Calculated properties

When Cu3Au-type NiPt3 is calculated with DFT-r2SCAN, the maximum local magnetic moment is 1.08 μ_B, the net magnetization is 0.00 T, the Fermi-level spin polarization magnitude is 0.00 % and the energy advantage of parallel spin alignment over the best alternative arrangement is -24 meV per magnetic atom.
We ran r2SCAN+rVV10 on hafnium zirconium tin oxide (HfZrSn2O6) [P21/m] and found that its crystal density is 6.83 g/cc, its energy relative to the most stable decomposition products is 234 meV per atom and its atomisation energy per atom is 6.32 eV/atom.
We ran DFT-r2SCAN on VSi2 [Cmcm] and found that its magnetic moment is 0.00 μB/atom.
When intermetallic Ta2WMn5Al [Imma] is calculated with DFT-r2SCAN, the magnetic moment is 0.00 μB/atom.
When intermetallic Fe2OsAl [F-43m] is calculated with DFT-r2SCAN, the crystal density is 10.59 g/cc, the atomisation energy per atom is 5.41 eV/atom and the total DOS at the Fermi energy is 0.594 per eV per atom.
We ran DFT-r2SCAN on intermetallic Lu2MoFe3 [P63/mmc] and found that its mean atomic volume is 16.5 Å³/atom.
We ran r2SCAN+U on GeMnNi2O6 [P1] and found that its mean atomic volume is 10.4 Å³/atom.
When yttrium copper arsenide (YCu3As2) [P4/nmm] (spin-restricted) is calculated with DFT-r2SCAN, the mean atomic volume is 16.4 Å³/atom.
We ran r2SCAN+rVV10 on lanthanum scandium carbide (LaScC2) [C2/m] and found that its mean atomic volume is 19.0 Å³/atom.
When AlC4NSi4 [R3m] is calculated with diffusion Monte Carlo on cohesion (with LDA's fixed nodes, against r2SCAN), the DMC correction to E_coh is 0.05 eV/atom.
When NaMgAlIrO6 [C2] is calculated with DFT-HSE06, the calculated direct gap E_g^dir is 2.01 eV.
When lanthanum tungsten oxide (La2WO5) [I4/m] is calculated with DFT-r2SCAN, the magnetic moment is 0.00 μB/atom.